Calculations on a surface Ta atom (bonded to 10 Ta, and to C and O of the adsorbate; 0.1 Å above the adsorbate-free surface's top heavy atom; one of 3 alike) beside reacted CO2 (split into CO (on Ta) and O (on Ta)) on bare Ta(110) (coverage 0.81 per nm²) with r2SCAN+rVV10 (remark: other products may be lower) yield a shortest Ta–Ta bond length of 2.82 Å, a d_max(Ta–Ta) of 3.39 Å, a length of the Ta-C bond to the adsorbed species of 2.21 Å and a length of the Ta-O bond to the adsorbed species of 2.30 Å.